DFT results

crystal & case & functional & remark & result \\
\hline
splitting of CH$_{3}$OH* into CH$_{3}$* and OH* on the (110) face of molybdenum with preadsorbed fluorine at 10.7 × 10¹⁴ cm⁻² & simulation cell of 1.12 nm² in the surface plane & harmonic transition-state theory on optB88-vdW//rev-vdW-DF2 & the same calculation in rev-vdW-DF2 missed its lab check on clean surfaces' barriers; the layer has a lower arrangement that the search missed; counts from the reactant's rearranged layer; the top may be too high, as its layer is in a higher form than the reactant's; any barrier to entering the layer is left out & common logarithm of the reaction probability per surface collision from the gas phase at 300 °C, layer blocking not included -3.3 \\
the reaction AlH2F* → AlHF* + H* on Rh(111) & - & harmonic transition-state theory on rev-vdW-DF2 & this method missed its lab check on barriers & log₁₀ of the surface reaction probability per collision from the gas phase at 300 °C 0.0 \\
the reaction Ru(C2H5)Cp(CO)2* → Ru(C2H4)Cp(CO)2* + H* on Ru(0001) precovered with 3.8 NH per nm² & 1.59 nm² cell & harmonic transition-state theory on RPBE//rev-vdW-DF2 & may be too fast, as any rise to the separated fragments isn't counted & common logarithm of the reaction probability per surface collision from the gas phase at 300 °C, layer blocking not included -17.6 \\